Simulation summary

Formula	Symmetry	Method	Remark	Formation energy [eV/atom]
monoclinic Co₄Ge₇Si	C2, no. 5	DFT (PBE)	-	-0.2
trigonal VPt₂S₃Se₃	P3m1, no. 156	DFT (r2SCAN)	doubtful: it includes the strain energy of another functional's geometry	-0.6